crystal; functional; remark; result
tetragonal Ba₄Sb₂O (001)/vacancy-ordered double perovskite Cs₂ZrCl₆ (100) interface; r²SCAN+rVV10; -; "work of separation 0.234 J m⁻²; minimum interfacial distance 3.18 Å; interface dipole 0.526 eV"
orthorhombic Bi₂S₃ (100)/orthorhombic P (010) interface; r²SCAN+rVV10; -; "work of separation 0.267 J m⁻²; minimum interfacial distance 3.05 Å; interface dipole -0.0336 eV"
bcc Na (111)/trigonal TiTe₂ (0001) interface; r²SCAN+rVV10; -; "work of separation 0.988 J m⁻²; minimum interfacial distance 3.06 Å; ΔΦ (film relative to the substrate) -2.38 eV"
cubic MgAg (100)/fcc Cu (100) interface, coincidence cell 3; r²SCAN+rVV10; -; "work of separation 2.41 J m⁻²; minimum interfacial distance 2.44 Å; ΔΦ (film relative to the substrate) -0.504 eV"
orthorhombic SrZrO₃ (010)/cubic KZnF₃ (100) interface; r²SCAN+rVV10; -; "work of separation 2.28 J m⁻²; minimum interfacial distance 1.93 Å; interface dipole -1.55 eV"
tetragonal Ba₂ZnN₂ (101)/rhombohedral CaGa₂As₂ (11-20) interface; r²SCAN+rVV10; -; "work of separation 0.934 J m⁻²; minimum interfacial distance 2.22 Å; interface dipole -1.97 eV"
Pd (001) deposited on LaAlO₃ (11−20); r²SCAN+rVV10; this method failed a lab check: a work of adhesion's change between two substrates; "work of separation 1.37 J m⁻²; W_ad (capped at 2γ_metal) 1.37 J m⁻²; wetting angle 110 degrees"
trigonal SnS₂ (0001)/rhombohedral GaF₃ (0001) interface; r²SCAN+rVV10; -; "work of separation 0.0960 J m⁻²; minimum interfacial distance 2.95 Å; interface dipole 0.0259 eV"